We ran DD-PBE0 on HSE06 geometries on N_O in rutile tin dioxide (charge +2, spin 1/2, about C1 symmetry, nucleus: Sn with 6 O at 1.99 to 2.29 Å, 3.3 Å from the atom with the most spin) (remark: this charge is never the stable one; the isotropic part lacks core polarization) and found that its ¹¹⁹Sn isotropic hyperfine parameter is -82.0 MHz and its A_dip(¹¹⁹Sn) (A∥ = A_iso + 2A_dip) is -11.4 MHz.